Simulation summary

Crystal  Space group  Theory  Remark  Highest zone-center phonon [cm⁻¹]
MoCd6  Fm-3m  PET-OMat-S (machine-learned potential)  without LO-TO splitting  175
Ba4CuLi3Pd4Zn4  R3m, No. 160  PET-OMat-S (machine-learned potential)  without LO-TO splitting  338
Cd3MgSe2Te2  Cmmm, No. 65  MACE-MPA-0 (machine-learned potential)  without LO-TO splitting  179
Al2NiPt  Fm-3m, No. 225  LDA  without LO-TO splitting  339
C8H10Se4  P2_1, No. 4  MACE-MPA-0+D3(BJ) (machine-learned potential)  without LO-TO splitting  3083
Mn3SnGe2  P6/mmm  LDA  without LO-TO splitting  328
CoFe6Ni7  P4/mmm, No. 123  MEAM (force field)  without LO-TO splitting  288
Ag2AlBaSe4  I-42m, No. 121  PBEsol  without LO-TO splitting  344
Ag2HgSe3SnTe  Cm, No. 8  MACE-MPA-0+D3(BJ) (machine-learned potential)  without LO-TO splitting  203
CuHfPd2  P4/mmm, No. 123  PET-MAD-S 1.6 (machine-learned potential)  without LO-TO splitting  197
BiCa2I  P4/mmm, No. 123  PET-OMat-S (machine-learned potential)  without LO-TO splitting  160
SrNi2SiGe  I4mm  PBEsol  without LO-TO splitting  351
Al4Co2CuRu  I4/mmm, No. 139  PBEsol  without LO-TO splitting  392
AsInK  C2/m, No. 12  MACE-MPA-0 (machine-learned potential)  without LO-TO splitting  170
Cs3TeO4F  I4/mcm  PBEsol  without LO-TO splitting  775
PdIr2Si2  P-3m1  PET-OMat-S (machine-learned potential)  without LO-TO splitting  346
Ru4Ta5W  P4/mmm, No. 123  PBEsol  without LO-TO splitting  200
Ba4Hf3Se10  I4/mmm, No. 139  SevenNet-l3i5 (machine-learned potential)  without LO-TO splitting  228
CaGe2Te3  Immm, No. 71  MACE-MPA-0 (machine-learned potential)  without LO-TO splitting  194
LaSH  P-6m2  r2SCAN  without LO-TO splitting  1099
AsPd5V  P4/mmm, No. 123  r2SCAN  without LO-TO splitting  239
AuCu3Li4  Pmm2, No. 25  PET-OMat-S (machine-learned potential)  without LO-TO splitting  387
CsGa6  Pm-3m, No. 221  PBEsol  without LO-TO splitting  347
CdH2F4  Fddd  PET-MAD-S 1.6 (machine-learned potential)  without LO-TO splitting  1549